the loss of one H atom from adsorbed CH3CC to the Al/Ni-terminated NiAl(110) surface, leaving CH2CC* and H* was studied in optB88-vdW//rev-vdW-DF2 (remark: not checked against measurements), where its reaction energy (each species adsorbed separately) equals 0.60 eV.